Calculated properties

PBEsol ΔSCF on HSE06 geometries gives a C atom (bonded to 3 Si at 1.79 to 1.80 Å; 2.4 Å from the defect's centre; 1.0 Å into the 4H-SiC from the interface at the Si face (0001) of 4H-SiC) at a Si vacancy with added 2 H (charge -1; spin moment 1 μB; 3.4 Å into the 4H-SiC from the interface at the Si face (0001) of 4H-SiC) in a stack of SiO2/4H-SiC stack with (0001) and (000-1) interfaces (remark: atoms' shifts narrowly missed their lab check; one small model of the interface) an initial-state part of the defect-induced C 1s BE shift (same atom, with vs. without the defect) of -1.67 eV and a final-state (screening) contribution to the C 1s binding energy shift relative to the same atom in the defect-free structure of -0.31 eV.
r²SCAN ΔSCF on r²SCAN+rVV10 geometries gives a C atom (in C6H19N3Sb; bonded to 3 H and N; C-N 1.45 Å; one of 4 alike) of reacted Sb(NMe2)3 (turned into C6H19N3Sb (with H from the slab, on O)) on α-cristobalite SiO2(101) slab with single (Q3) silanols at a coverage of 4.9 nm⁻² (adsorbed at a surface density of 0.61 × 10¹⁴ per cm²) (remark: not checked against measurements; other products may be lower) an initial-state part of the C 1s shift (relative to C bonded to 3 H and N in gaseous Sb(NMe2)3) of 0.89 eV.
r²SCAN ΔSCF on r²SCAN+rVV10 geometries predicts that a C atom (bonded to 3 H and C) of intact adsorbed EtSH on clean Cu(100) (adsorbed at a surface density of 0.99 × 10¹⁴ per cm²) (remark: not checked against measurements) has an initial-state part of the C 1s shift (relative to C bonded to 3 H and C in gaseous EtSH, after adding the adsorbate-free surface's work function) of 1.19 eV.
r²SCAN ΔSCF on r²SCAN+rVV10 geometries gives a C atom (in C4H13N2OZr; bonded to 3 H and N; one of 4 alike) of the adsorbed product of the step O-Zr(NMe2)3* + H2O → O-Zr(NMe2)2(OH)* + HNMe2 (earlier: Zr(NMe2)4 binds at O-H and loses NMe2 as HNMe2) on La2O3(0001) (hexagonal, hydroxylated, 10.0 OH/nm²) (adsorbed at a surface density of 0.83 × 10¹⁴ per cm²) (remark: not checked against measurements; one of several forms of this termination; the surface is metastable, as it has a lower form; the product may have lower forms) an initial-state part of the C 1s shift (relative to C bonded to 3 H and N in gaseous Zr(NMe2)4, a mean over 8 such atoms) of -1.01 eV.